DFT results

[ωB97M-V//PBE0-D3(BJ)] gas-phase reaction Rh(allyl)(CO)2 + NH3 → Rh(NH2)(CO)2 + propene (remark: not checked against measurements): reaction enthalpy ΔH_r at T = 298 K = 117.5 kJ/mol, ΔG (298 K, 1 bar) = 106 kJ/mol, ΔG (500 K, 1 bar) = 98 kJ/mol, ΔG (700 K, 1 bar) = 89 kJ/mol
[transition-state theory on HSE06-D3(BJ)//r²SCAN+rVV10] H-terminated Ge(100)-(2×1), one H per surface dimer atom, reaction Ge-H* + SiMe3(NMe2) → Ge-NMe2* + SiHMe3 (SiMe3(NMe2) = (dimethylamino)trimethylsilane), supercell area 1.28 nm², p_gas = 10 Pa (remark: r2SCAN+rVV10 missed its lab check on sticking probabilities; with estimated vibrations): log10 of the net rate per site in s⁻¹ at 150 °C, ignoring competing reactions = -15.6, log10 of the net rate per site in s⁻¹ at 250 °C, ignoring competing reactions = -13.0, log10 of the net rate per site in s⁻¹ at 350 °C, ignoring competing reactions = -11.2, log10 of the net rate per site in s⁻¹ at 450 °C, ignoring competing reactions = -9.9
[RPBE//rev-vdW-DF2] bond scission of adsorbed CH3CNC that gives CH2CNC* and H* on rhodium (111) (remark: not checked against measurements): reaction energy at infinite separation of the adsorbed species = 0.30 eV
[r²SCAN on r²SCAN+rVV10 geometries] OSG network (SiCOH) of composition Si30C10O55H30 with a third as many CH3 groups as silicon atoms, reaction Si-CH3 + HCl → Si-Cl + CH4 of one molecule with one Si-CH3 bond, attack at the Si of one SiO3C1 unit, 1.84 Å bond taken as typical, leaving C attached to 3 H and 1 Si at 107°, 113° and 114° to this bond (remark: not checked against measurements; the glass is a bond-switching model): reactant complex energy with respect to the isolated molecule and the empty glass = -0.22 eV
[r²SCAN+rVV10 on rescaled r²SCAN geometries] copper (Cu) (space group Fm-3m), I interstitial defect (I_{i}), most stable site, I takes a site of Cu and pushes that atom out, I next to 13 Cu, host Cu displaced off the lattice sites, I taken from HI with release of H2 (remark: not checked against measurements; the small cell strains the interstitial, raising its energy): energy of solution ΔE_sol (ZPE not included) = 6.41 eV, energy of dissolution (r2SCAN ZPVE included) = 6.42 eV
[ωB97M-V/SMD//B3LYP-D4] reaction SiH(SiH3)F-SiH3 + OH⁻ (Si-Si cleavage, aqueous, Si cluster model), 3 additional explicit H₂O, etchant at 1 mol L⁻¹, alternative pathway (associative) rather than the lowest found (remark: this method missed its lab check): ΔG‡(25 °C, largest rise from reactants or any earlier minimum) = 34.3 kJ/mol
[HSE] 4H-silicon carbide, Ti incorporated on the Si sublattice (TiSi), site 2a, first coordination shell 4 × C, average site–C distance 1.88 Å (remark: less sure for a partly filled d or f shell; the host's gap may be too narrow; this method missed its lab check): (−/0) level relative to the valence band maximum = 2.95 eV, (−/0) level's depth below the conduction band minimum = 0.19 eV; vs experiment: SiC (4H, P63mc): defect level below the conduction band 0.12 eV (for Ti, acceptor), defect level below the conduction band 0.16 eV (for Ti, acceptor)
[r²SCAN+rVV10] clean alpha-Al2O3 (0001), etch step *OH + *OH → *O + H2O(g) (H2O forming from OH and a neighbouring OH; once the site has reacted with 2 HBr), simulation box with 1.37 nm² in-plane area (remark: not checked against measurements; may include halogens' moves to other cations; other bonds change too; the initial surface may have a lower form): reaction energy (to the separated products, at the best site found) = 2.84 eV
[HSE] O-vacancy defect near the interface of an amorphous ZrO2 film on amorphous SiO2, 5.6 Å from interface 1 in a-ZrO2, coordinated by 3 Zr (remark: one site in one model; shallow levels aren't counted; a lower structure may be missing): preferred charge state for a Fermi level at the valence band top of amorphous ZrO2 = 2 e, equilibrium charge state at E_F = E_C in a-ZrO2 = 0.00 e
[ωB97X-D3(BJ)] gaseous TiCpMe3⁺, doublet, rearranged, cation of: (cyclopentadienyl)trimethyltitanium: zero-point vibrational energy = 5.352 eV
[r²SCAN+rVV10//rev-vdW-DF2] elementary step cyclo[CH(SiCl3)CHCHCHCH]* → cyclo[CH(SiCl2)CHCHCHCH]* + Cl* on the Co/Si-terminated CoSi(100) surface (remark: the same calculation in rev-vdW-DF2 missed its lab check; DFT didn't follow the whole path; the slab's lower magnetic state isn't used): forward activation barrier from the adsorbed reactant = 0.75 eV, transition-state energy relative to the gas-phase reactant = -1.01 eV
[r²SCAN with semicore states] InGaZnO4 (amorphous, low density, 5.24 g/cm³), O atom (bonded to 1 In, 1 Ga and 1 Zn at 1.87 to 2.24 Å), defect-free quenched configuration #5 (remark: such values missed their lab check; a learned potential made the glass): nuclear quadrupole coupling constant C_Q of ¹⁷O = 4.75 MHz